DFT results

zincblende magnesium sulfide was studied in GW (G0W0@PBE), where its computed band gap equals 5.0 eV.
orthorhombic CaPtP in #26 was studied in PBEsol, where its computed band gap equals 0.0 eV.